InAl5Sb6 (space group No. 6), neutral Sb-site vacancy (V_Sb) (site 2 of 6), 24-atom cell, chemical potentials of the pure elements by DFT-PBEsol → defect formation enthalpy ΔHf 2.88 eV
Cu2NiGeO5 (space group No. 12) by DFT (LDA) → magnetization M 0.17 Bohr magnetons per atom
Al2S2Se (space group I41md) by DFT-PBEsol → ΔHf -0.98 eV atom⁻¹
Fe5Al4Si (space group P4/mmm), neutral Si-on-Al antisite (8-fold site), 40-atom cell by DFT-PBEsol (remark: doubtful) → D(E) averaged from about 0.4 eV below to about 0.4 eV above EF 0.985 states/eV per atom, spin polarization P close to the Fermi level -42.49 %, total magnetic moment per cell 9.208 μB, maximum site-projected spin moment 0.738 μB
Co4PdNi (space group No. 38), (110) surface, 4.3 Å thick layer by DFT-PBEsol → D(E) averaged from about 0.2 eV below to about 0.2 eV above EF 1.218 states/eV per atom, spin polarization P close to the Fermi level -75.79 %, maximum site-projected spin moment 1.921 μB
Cu3Au-type MnPt3, substitutional Ga impurity at the Mn site (Ga_Mn), 1-in-8 replacement by DFT (r2SCAN) → substitutional energy 0.34 eV
Mg2La3Ga9 (space group No. 12), neutral interstitial Mg (Mg_i), supercell of 28 atoms by r²SCAN+SOC → D(E) averaged from about 0.4 eV below to about 0.4 eV above EF 0.301 states/eV per atom
Fe3Co2Ni7 (space group No. 5), (001) surface, 18.1 Å thick layer by BEEF-vdW (remark: doubtful: it includes the strain energy of another functional's geometry) → E_surf 2.16 J m⁻²